With DD-PBE0 on HSE06 geometries, we obtain for a complex of a calcium dopant on an aluminum site and a gallium dopant on an aluminum site (Ca(Al)–Ga(Al)) in wurtzite AlN (charge +1, spin 1, about C1 symmetry, nucleus: Ca with 5 N at 2.16 to 2.86 Å, part of the defect, 2.22 Å from the atom with the most spin) (remark: the sign means little, as η is near 1) an eQV_zz/h for ⁴³Ca of -3.85 MHz.